Relaxed structures from a DFT study of interstitial O near the interface of amorphous ZrO2 on amorphous Al2O3

They can include metastable forms and reference structures, such as a clean host or a free molecule. Learned potentials proposed many of the starting structures, and made any amorphous part.

A periodic cell (Al52O159Zr40, charge +2), relaxed in HSE06:
251
Lattice="11 0 0 0 11 0 0 0 23.5601" pbc="T T T"
O 0.724 4.507 0.12
Zr 0.018 6.522 0.192
Zr 1.141 9.47 0.27
Zr 4.627 2.223 0.423
O 2.328 0.141 0.511
O 9.615 3.059 0.516
O 3.877 5.365 0.502
O 6.938 7.163 0.528
Zr 8.106 1.787 0.771
O 9.813 8.08 1.025
Zr 7.911 8.834 0.999
Zr 4.407 10.002 1.04
O 1.318 7.669 1.434
O 8.476 10.902 1.373
O 4.295 7.734 1.457
O 0.863 1.91 1.637
O 7.44 4.938 1.571
O 6.213 9.748 1.764
Zr 5.406 5.733 1.912
O 4.334 1.015 1.993
O 5.005 3.618 2.047
Zr 10.993 3.759 2.15
O 10.188 5.679 2.077
O 0.562 9.978 2.212
O 6.968 1.624 2.592
Zr 2.011 0.575 2.744
O 3.172 9.805 2.676
Zr 10.648 8.23 2.897
O 1.64 4.276 3.037
O 8.471 8.966 3.088
Zr 8.372 5.327 3.324
Zr 2.989 7.86 3.259
Zr 7.417 10.756 3.309
O 3.943 6.075 3.378
O 6.712 6.655 3.38
Zr 5.19 2.322 3.595
O 9.531 3.553 3.614
O 1.197 7.113 3.905
O 3.268 1.588 4.091
O 7.022 3.952 4.229
O 8.964 0.643 4.321
O 9.453 6.968 4.302
O 0.98 0.709 4.494
Zr 2.744 4.817 4.547
O 6.146 9.627 4.486
O 4.481 3.832 4.743
O 10.975 9.068 4.804
Zr 7.514 7.934 4.871
Zr 8.35 2.502 5.052
O 6.451 1.565 5.247
O 3.497 8.32 5.158
O 1.766 3.345 5.649
Zr 10.38 10.813 5.55
Zr 0.126 7.153 5.709
O 7.569 6.024 5.781
O 8.626 9.43 5.819
Zr 2.372 1.399 5.945
Zr 5.933 4.705 5.99
O 1.708 5.856 6.022
Zr 4.841 9.454 6.127
O 4.203 0.417 6.28
O 10.047 1.943 6.314
O 4.253 5.86 6.449
O 10.247 5.449 6.502
O 6.48 8.302 6.629
O 7.776 3.54 6.72
O 1.4 10.835 6.804
O 4.945 3.239 7.216
Zr 0.723 4.135 7.207
O 1.028 8.055 7.313
Zr 5.827 1.374 7.421
Zr 2.939 6.894 7.479
Zr 8.48 5.335 7.613
O 10.027 10.423 7.607
O 7.848 0.738 7.696
Zr 7.905 9.48 7.691
O 1.604 2.346 7.935
O 3.716 8.75 7.926
O 5.865 10.314 7.928
O 6.424 5.313 8.036
O 8.873 7.485 8.035
Zr 9.592 1.567 8.279
O 10.034 3.736 8.446
Zr 0.857 9.847 8.367
O 1.61 5.473 8.454
O 4.005 0.976 8.882
Zr 5.122 4.187 9.012
O 6.186 2.417 9.244
O 3.942 6.201 9.399
O 0.058 0.691 9.548
Zr 4.37 10.03 9.478
O 8.588 5.529 9.69
O 8.648 9.459 9.702
Zr 2.276 1.73 9.761
O 3.25 3.686 9.782
O 2.227 10.415 9.844
Zr 9.344 7.389 10.039
O 1.606 7.691 10.079
O 0.332 8.377 10.078
O 5.954 8.51 10.079
O 9.03 2.161 10.179
Zr 2.125 5.295 10.383
O 0.899 3.676 10.606
Zr 9.664 4.034 10.661
O 5.814 10.956 10.719
Zr 4.744 7.207 10.996
Zr 5.648 1.903 11.132
O 5.655 4.1 11.068
O 10.705 6.013 11.088
Zr 7.339 9.718 11.22
O 3.717 8.911 11.258
O 3.734 1.651 11.447
Zr 10.225 0.902 11.498
O 8.341 7.841 11.673
Zr 1.666 9.086 11.724
O 1.341 1.419 11.761
O 8.238 0.406 11.968
O 3.203 6.161 11.988
O 8.336 4.508 12.248
O 6.181 6.518 12.249
O 10.293 2.8 12.311
Al 6.607 4.785 12.334
O 10.992 10.113 12.268
Al 1.021 3.157 12.356
Al 0.075 6.234 12.798
Al 2.801 1.231 12.923
O 6.478 2.144 12.96
O 1.218 7.539 13.002
O 1.031 4.812 13.104
Al 7.339 7.505 13.184
O 6.819 9.219 13.157
O 2.157 10.461 13.394
Al 8.109 1.295 13.572
O 2.295 2.846 13.585
O 4.281 0.625 13.808
O 9.859 0.743 13.821
Al 2.812 6.593 13.753
O 9.691 5.964 13.912
O 6.676 4.652 14.097
O 3.553 8.225 14.123
Al 0.323 10.679 14.102
Al 8.463 4.452 14.212
O 8.82 7.056 14.155
Al 5.627 1.54 14.422
O 8.651 2.747 14.493
Al 3.604 10.044 14.491
O 4.394 5.862 14.564
O 7.004 0.453 14.743
Al 1.598 4.094 14.852
O 6.61 7.497 14.947
Al 6.784 9.674 14.905
O 0.867 1.184 15.08
Al 10.262 2.114 15.085
O 1.996 5.856 15.234
Al 4.825 7.553 15.21
Al 5.401 4.625 15.308
O 10.862 3.847 15.399
O 10.825 9.618 15.403
O 5.106 9.547 15.513
O 5.217 2.821 15.571
O 8.211 9.208 15.833
O 8.448 5.175 15.957
Al 8.24 7.333 16.005
O 3.045 10.845 15.97
O 2.394 3.197 16.189
Al 2.168 1.36 16.252
O 9.648 1.221 16.488
O 9.975 7.082 16.5
Al 10.259 5.206 16.602
Al 9.303 10.427 16.566
Al 0.045 8.457 16.726
O 4.255 7.303 16.852
O 5.829 4.903 17.046
Al 2.288 6.272 16.996
Al 4.32 10.331 17.202
Al 5.504 2.412 17.352
O 1.619 7.925 17.367
O 5.307 0.733 17.517
O 7.244 2.879 17.534
Al 7.628 4.709 17.502
O 0.742 5.486 17.528
O 7.357 7.109 17.608
Al 8.512 1.684 17.728
O 8.004 0.01 17.788
O 10.347 9.722 17.825
O 2.437 1.557 17.955
Al 2.509 3.402 17.984
Al 5.614 7.593 17.952
O 9.584 4.388 18.105
O 3.172 5.176 18.096
O 5.509 9.316 18.163
O 2.953 10.083 18.411
O 4.38 3.158 18.575
Al 4.876 4.967 18.625
Al 6.836 10.265 18.834
Al 2.112 8.667 18.897
O 1.14 3.561 19.151
Al 0.123 5.063 19.218
O 9.131 2.045 19.306
O 7.604 5.123 19.253
O 5.313 6.573 19.325
Al 8.021 6.969 19.405
Al 10.666 10.383 19.435
Al 2.637 0.521 19.459
O 7.643 8.858 19.607
O 9.743 6.848 19.666
O 0.819 0.639 19.763
Al 8.792 3.824 19.757
O 0.656 8.988 19.864
O 1.092 6.219 20.246
O 3.016 7.914 20.187
O 6.663 0.413 20.257
Al 0.945 2.321 20.39
O 5.301 4.42 20.426
O 2.703 2.012 20.484
Al 3.929 3.221 20.592
Al 10.991 7.553 20.632
O 9.406 10.763 20.578
Al 8.233 1.259 20.68
O 10.226 4.205 20.74
O 3.705 10.646 20.769
O 7.787 3.004 21.005
Al 2.672 6.308 21.032
Al 5.767 6.063 21.099
O 7.275 6.993 21.128
Al 7.224 8.729 21.308
Al 3.956 8.903 21.342
Al 5.246 0.287 21.434
O 2.956 4.54 21.377
O 5.018 2.222 21.612
O 5.643 9.378 21.648
Al 6.349 3.443 21.809
O 4.38 6.942 21.882
O 0.426 2.4 22.107
Al 9.465 10.612 22.327
O 0.09 8.064 22.35
O 8.422 1.012 22.473
Al 10.328 3.843 22.545
O 6.426 5.053 22.506
O 8.321 9.281 22.581
O 2.029 6.398 22.774
O 9.396 5.487 22.944
O 3.157 8.891 23.047
O 0.022 10.92 23.044
Al 2.506 4.551 23.143
O 5.084 0.335 23.227
Al 1.276 1.54 23.465
O 6.55 2.706 23.499
O 2.763 2.78 23.462
Al 7.723 5.68 23.496
Al 3.549 7.081 23.507

A periodic cell (Al52O159Zr40, charge +1, net moment 1 μB), relaxed in HSE06:
251
Lattice="11 0 0 0 11 0 0 0 23.5601" pbc="T T T"
O 0.728 4.51 0.12
Zr 0.022 6.527 0.195
Zr 1.138 9.477 0.285
Zr 4.628 2.233 0.435
O 2.323 0.148 0.498
O 9.616 3.063 0.518
O 3.883 5.361 0.492
O 6.96 7.169 0.522
Zr 8.104 1.793 0.777
O 9.832 8.099 1.02
Zr 7.919 8.843 1.001
Zr 4.415 10.005 1.032
O 1.331 7.663 1.438
O 4.309 7.727 1.446
O 8.486 10.912 1.369
O 0.869 1.921 1.639
O 7.441 4.936 1.579
O 6.219 9.755 1.754
Zr 5.403 5.728 1.924
O 4.318 1.018 1.992
O 5 3.619 2.054
O 10.192 5.693 2.076
Zr 10.994 3.77 2.164
O 0.561 9.974 2.215
O 6.946 1.619 2.577
O 3.159 9.802 2.635
Zr 2.015 0.581 2.747
Zr 10.644 8.218 2.908
O 1.636 4.289 3.048
O 8.474 8.97 3.079
Zr 2.979 7.854 3.229
Zr 8.362 5.333 3.346
Zr 7.424 10.768 3.323
O 3.938 6.071 3.374
O 6.706 6.664 3.372
Zr 5.177 2.321 3.615
O 9.53 3.565 3.622
O 1.198 7.099 3.912
O 3.265 1.58 4.101
O 7.018 3.96 4.236
O 8.968 0.665 4.314
O 9.453 6.971 4.301
O 0.968 0.709 4.479
O 6.147 9.643 4.478
Zr 2.74 4.828 4.571
O 4.479 3.846 4.752
O 10.975 9.063 4.807
Zr 7.514 7.948 4.867
Zr 8.343 2.513 5.071
O 3.501 8.369 5.082
O 6.438 1.569 5.232
O 1.76 3.338 5.637
Zr 10.38 10.813 5.562
Zr 0.143 7.155 5.725
O 7.568 6.037 5.768
O 8.616 9.454 5.786
Zr 2.336 1.372 5.966
Zr 5.925 4.735 6.009
O 1.718 5.858 6.054
Zr 4.82 9.441 6.12
O 4.178 0.403 6.28
O 10.05 1.954 6.318
O 10.255 5.46 6.505
O 4.246 5.886 6.481
O 6.471 8.305 6.611
O 7.798 3.564 6.722
O 1.32 10.837 6.803
O 4.959 3.251 7.221
Zr 0.723 4.119 7.205
O 1.04 8.042 7.33
Zr 5.79 1.367 7.434
O 7.813 0.772 7.65
Zr 8.494 5.365 7.624
Zr 2.913 6.87 7.584
O 9.967 10.438 7.614
Zr 7.876 9.508 7.671
O 1.622 2.339 7.918
O 3.743 8.721 7.913
O 5.85 10.31 7.934
O 6.444 5.313 8.037
O 8.874 7.527 8.012
Zr 9.556 1.585 8.28
O 10.042 3.733 8.444
Zr 0.762 9.816 8.425
O 1.637 5.398 8.473
O 3.984 0.954 8.868
Zr 5.141 4.187 9.03
O 6.169 2.387 9.256
O 4.046 6.116 9.432
O 0.036 0.722 9.537
Zr 4.346 10.008 9.481
O 8.641 5.562 9.676
O 8.515 9.512 9.665
Zr 2.272 1.729 9.755
O 3.276 3.642 9.789
O 2.208 10.39 9.82
O 2.028 7.472 10.049
Zr 9.381 7.496 10.019
O 5.902 8.511 10.103
O 0.104 8.634 10.066
O 9.009 2.188 10.175
Zr 2.164 5.275 10.421
O 0.897 3.672 10.61
Zr 9.68 4.061 10.647
O 5.768 10.956 10.728
Zr 4.717 7.203 11.033
Zr 5.631 1.902 11.15
O 5.685 4.084 11.08
O 10.735 6.042 11.078
Zr 7.293 9.731 11.226
O 3.68 8.912 11.292
O 3.718 1.628 11.446
Zr 10.21 0.892 11.492
Zr 1.578 9.023 11.564
O 1.327 1.406 11.746
O 8.342 7.886 11.668
O 8.214 0.416 11.968
O 3.263 6.072 12.05
O 10.281 2.784 12.31
O 8.352 4.531 12.257
Al 6.622 4.797 12.339
O 6.191 6.527 12.257
O 10.974 10.114 12.282
Al 1.008 3.135 12.351
Al 0.09 6.231 12.785
Al 2.779 1.19 12.913
O 6.47 2.14 12.975
O 1.256 7.516 12.969
O 1.013 4.788 13.105
Al 7.356 7.52 13.174
O 6.8 9.222 13.173
O 2.144 10.444 13.379
Al 8.103 1.294 13.577
O 2.285 2.821 13.578
O 4.276 0.612 13.805
O 9.844 0.731 13.834
Al 2.817 6.595 13.759
O 9.713 5.973 13.921
O 6.684 4.644 14.102
O 3.568 8.209 14.144
Al 0.331 10.657 14.076
Al 8.475 4.454 14.206
O 8.825 7.054 14.156
Al 5.617 1.527 14.425
O 8.651 2.748 14.497
Al 3.584 10.028 14.472
O 4.403 5.852 14.599
O 7.001 0.453 14.758
Al 1.594 4.084 14.835
Al 6.779 9.673 14.915
O 6.62 7.495 14.956
O 0.864 1.174 15.073
Al 10.263 2.103 15.076
O 1.993 5.848 15.229
Al 4.836 7.541 15.223
Al 5.412 4.612 15.313
O 10.862 3.84 15.402
O 10.826 9.617 15.403
O 5.105 9.548 15.527
O 5.221 2.807 15.586
O 8.214 9.21 15.839
O 8.454 5.173 15.959
Al 8.242 7.335 16.003
O 3.049 10.842 15.964
Al 2.167 1.355 16.238
O 2.393 3.193 16.18
O 9.661 1.224 16.495
O 9.976 7.081 16.505
Al 10.264 5.202 16.596
Al 9.315 10.429 16.556
Al 0.047 8.456 16.723
O 4.255 7.301 16.865
Al 2.293 6.266 16.988
O 5.84 4.899 17.052
Al 4.323 10.322 17.19
Al 5.512 2.399 17.361
O 1.62 7.92 17.364
O 5.318 0.719 17.546
O 7.25 2.876 17.544
Al 7.636 4.708 17.504
O 0.746 5.484 17.525
O 7.36 7.112 17.612
Al 8.525 1.686 17.731
O 8.012 0.015 17.788
O 10.351 9.722 17.825
O 2.441 1.554 17.945
Al 2.51 3.397 17.974
Al 5.617 7.592 17.957
O 9.59 4.389 18.107
O 3.176 5.168 18.089
O 5.506 9.311 18.17
O 2.954 10.08 18.405
O 4.384 3.153 18.576
Al 4.879 4.964 18.622
Al 6.828 10.28 18.823
Al 2.115 8.665 18.892
O 1.143 3.557 19.146
Al 0.129 5.061 19.214
O 9.142 2.048 19.311
O 7.612 5.128 19.255
O 5.312 6.569 19.325
Al 2.641 0.52 19.449
Al 8.026 6.98 19.401
Al 10.667 10.382 19.435
O 7.644 8.873 19.602
O 9.747 6.856 19.666
O 0.823 0.638 19.759
Al 8.797 3.828 19.759
O 0.661 8.988 19.862
O 1.099 6.221 20.238
O 3.02 7.917 20.185
O 6.667 0.418 20.258
Al 0.948 2.319 20.388
O 5.304 4.421 20.425
O 2.706 2.011 20.477
Al 3.933 3.221 20.588
Al 10.997 7.553 20.631
O 9.412 10.769 20.581
Al 8.237 1.262 20.681
O 10.231 4.21 20.742
O 3.709 10.65 20.762
O 7.786 3.007 21
Al 2.678 6.31 21.029
Al 5.775 6.064 21.095
O 7.275 7.005 21.116
Al 7.226 8.74 21.303
Al 3.957 8.909 21.341
Al 5.247 0.295 21.434
O 2.957 4.54 21.37
O 5.021 2.225 21.605
O 5.643 9.384 21.649
Al 6.351 3.446 21.809
O 4.386 6.941 21.876
O 0.429 2.402 22.105
O 0.095 8.061 22.347
Al 9.463 10.62 22.332
O 8.421 1.02 22.473
O 6.441 5.059 22.498
Al 10.332 3.847 22.55
O 8.321 9.288 22.578
O 2.035 6.399 22.768
O 9.4 5.489 22.946
O 3.162 8.891 23.044
O 0.019 10.921 23.046
Al 2.508 4.554 23.139
O 5.085 0.347 23.225
Al 1.278 1.547 23.468
O 6.549 2.714 23.496
O 2.767 2.783 23.457
Al 7.73 5.677 23.509
Al 3.558 7.08 23.5

A periodic cell (Al52O159Zr40), relaxed in HSE06:
251
Lattice="11 0 0 0 11 0 0 0 23.5601" pbc="T T T"
O 0.731 4.514 0.12
Zr 0.028 6.535 0.198
Zr 1.132 9.483 0.304
Zr 4.633 2.237 0.439
O 2.318 0.153 0.492
O 9.617 3.069 0.519
O 3.882 5.364 0.489
O 6.978 7.175 0.516
Zr 8.107 1.794 0.778
O 9.859 8.125 1.018
Zr 7.932 8.851 1.009
Zr 4.423 10.004 1.028
O 1.348 7.656 1.441
O 4.323 7.728 1.438
O 8.497 10.916 1.357
O 0.872 1.934 1.638
O 7.446 4.942 1.588
O 6.228 9.761 1.749
Zr 5.409 5.731 1.925
O 4.314 1.02 1.987
O 5.003 3.621 2.046
O 10.204 5.717 2.079
Zr 0.001 3.784 2.171
O 0.57 9.971 2.223
O 6.935 1.613 2.55
O 3.16 9.804 2.616
Zr 2.022 0.589 2.746
Zr 10.651 8.196 2.924
O 1.636 4.299 3.06
O 8.479 8.974 3.074
Zr 2.988 7.857 3.224
Zr 7.426 10.778 3.337
Zr 8.357 5.341 3.374
O 3.947 6.073 3.368
O 6.705 6.678 3.361
Zr 5.181 2.324 3.618
O 9.535 3.579 3.621
O 1.219 7.088 3.928
O 3.27 1.584 4.099
O 7.012 3.953 4.224
O 8.992 0.677 4.272
O 9.468 6.981 4.303
O 0.97 0.725 4.463
O 6.148 9.642 4.471
Zr 2.747 4.845 4.588
O 4.48 3.852 4.747
O 10.989 9.057 4.812
Zr 7.527 7.959 4.861
Zr 8.353 2.508 5.062
O 3.514 8.398 5.053
O 6.458 1.542 5.187
O 1.775 3.353 5.646
Zr 10.385 10.822 5.555
O 7.599 6.024 5.718
Zr 0.182 7.168 5.758
O 8.61 9.488 5.752
Zr 2.332 1.373 5.97
Zr 5.934 4.748 6.004
O 1.757 5.872 6.088
Zr 4.824 9.445 6.125
O 4.173 0.405 6.271
O 10.046 1.934 6.3
O 10.292 5.46 6.49
O 4.273 5.908 6.468
O 6.488 8.301 6.6
O 7.834 3.56 6.704
O 1.296 10.847 6.779
O 4.989 3.262 7.209
Zr 0.761 4.143 7.234
Zr 5.787 1.371 7.449
O 1.081 8.043 7.359
O 7.808 0.781 7.632
Zr 8.527 5.371 7.608
Zr 2.96 6.861 7.649
O 9.947 10.444 7.601
Zr 7.878 9.527 7.653
O 1.623 2.339 7.913
O 3.767 8.723 7.911
O 5.855 10.311 7.917
O 6.487 5.309 7.996
O 8.916 7.53 7.976
Zr 9.546 1.604 8.272
O 10.063 3.743 8.43
Zr 0.733 9.824 8.436
O 1.652 5.422 8.508
O 3.992 0.98 8.843
Zr 5.186 4.2 9.034
O 6.191 2.377 9.245
O 4.149 6.039 9.405
O 0.007 0.727 9.524
Zr 4.333 10.045 9.488
O 8.659 5.567 9.65
O 8.468 9.495 9.641
Zr 2.288 1.758 9.756
O 3.309 3.618 9.774
O 2.201 10.4 9.771
Zr 9.397 7.512 10.011
O 0.087 8.671 10.031
O 5.806 8.523 10.128
O 8.997 2.212 10.16
O 2.354 7.389 10.272
Zr 2.236 5.296 10.457
O 0.905 3.705 10.62
Zr 9.681 4.076 10.65
O 5.805 10.991 10.657
Zr 4.479 7.306 11.034
O 5.716 4.049 11.073
O 10.702 6.073 11.099
Zr 5.644 1.913 11.151
Zr 7.25 9.707 11.207
O 3.73 1.6 11.444
O 3.691 9.145 11.414
Zr 10.204 0.868 11.479
Zr 1.602 8.977 11.519
O 8.31 7.874 11.644
O 1.329 1.407 11.723
O 8.216 0.392 11.955
O 8.32 4.565 12.243
O 3.331 5.91 12.163
O 6.089 6.573 12.231
O 10.267 2.768 12.296
Al 0.994 3.13 12.344
Al 6.579 4.873 12.312
O 10.977 10.105 12.271
Al 0.087 6.233 12.796
Al 2.773 1.172 12.904
O 6.47 2.101 12.982
O 1.287 7.486 12.978
O 0.958 4.763 13.136
Al 7.301 7.513 13.136
O 6.792 9.229 13.171
O 2.121 10.454 13.41
Al 8.098 1.274 13.566
O 2.268 2.804 13.575
O 4.268 0.604 13.815
O 9.835 0.719 13.836
Al 2.829 6.558 13.788
O 9.697 5.97 13.924
O 6.653 4.647 14.077
O 8.765 7.019 14.141
Al 0.326 10.644 14.063
Al 8.444 4.452 14.173
O 3.564 8.191 14.159
Al 5.617 1.505 14.429
O 8.642 2.747 14.476
Al 3.569 10.02 14.468
O 4.393 5.847 14.678
O 7.005 0.437 14.771
Al 1.573 4.063 14.833
Al 6.772 9.655 14.913
O 6.601 7.509 14.958
O 0.843 1.168 15.089
Al 10.247 2.095 15.071
O 1.974 5.826 15.242
Al 4.825 7.539 15.247
Al 5.414 4.595 15.321
O 10.851 3.821 15.427
O 10.81 9.61 15.401
O 5.096 9.549 15.538
O 5.23 2.789 15.595
O 8.204 9.201 15.848
O 8.433 5.157 15.955
Al 8.224 7.326 15.989
O 3.045 10.837 15.972
Al 2.157 1.346 16.235
O 2.39 3.184 16.18
O 9.642 1.221 16.492
O 9.96 7.071 16.492
Al 9.307 10.425 16.547
Al 10.248 5.189 16.587
Al 0.03 8.447 16.715
O 4.241 7.318 16.893
Al 2.274 6.254 16.99
O 5.835 4.885 17.063
Al 4.32 10.314 17.189
Al 5.509 2.391 17.371
O 1.604 7.912 17.362
Al 7.63 4.702 17.508
O 0.726 5.481 17.53
O 5.312 0.711 17.573
O 7.245 2.868 17.565
O 7.351 7.107 17.612
Al 8.521 1.68 17.737
O 8.01 0.011 17.796
O 10.343 9.717 17.822
O 2.433 1.548 17.946
Al 2.5 3.389 17.973
Al 5.613 7.594 17.969
O 9.576 4.383 18.107
O 3.164 5.162 18.093
O 5.5 9.31 18.184
O 2.948 10.074 18.407
O 4.375 3.15 18.583
Al 4.869 4.962 18.623
Al 6.82 10.282 18.826
Al 2.109 8.657 18.886
O 1.132 3.552 19.147
Al 0.119 5.059 19.214
O 9.149 2.043 19.314
O 7.607 5.129 19.259
O 5.305 6.564 19.331
Al 2.638 0.515 19.448
Al 8.023 6.979 19.399
Al 10.662 10.375 19.431
O 7.641 8.872 19.603
O 9.744 6.853 19.664
O 0.819 0.631 19.76
Al 8.791 3.825 19.758
O 0.656 8.982 19.857
O 1.095 6.216 20.237
O 3.014 7.915 20.185
O 6.666 0.415 20.263
Al 0.943 2.312 20.387
O 5.3 4.419 20.43
O 2.7 2.007 20.477
Al 3.928 3.217 20.586
Al 10.995 7.55 20.631
O 9.41 10.763 20.581
Al 8.237 1.258 20.68
O 10.222 4.211 20.744
O 3.707 10.649 20.762
O 7.775 3.001 20.988
Al 2.676 6.308 21.027
Al 5.776 6.063 21.097
O 7.273 7.006 21.114
Al 7.224 8.739 21.305
Al 3.952 8.908 21.341
Al 5.245 0.296 21.434
O 2.953 4.539 21.367
O 5.018 2.223 21.601
O 5.639 9.382 21.649
Al 6.347 3.445 21.807
O 4.385 6.94 21.875
O 0.429 2.405 22.105
O 0.092 8.057 22.342
Al 9.461 10.619 22.334
O 8.428 1.026 22.468
O 6.449 5.059 22.5
Al 10.334 3.852 22.555
O 8.32 9.29 22.576
O 2.035 6.4 22.764
O 9.404 5.492 22.949
O 3.16 8.891 23.043
O 0.017 10.921 23.046
Al 2.51 4.556 23.139
O 5.088 0.349 23.222
Al 1.28 1.555 23.47
O 6.552 2.713 23.488
O 2.771 2.787 23.454
Al 7.736 5.675 23.518
Al 3.556 7.083 23.501
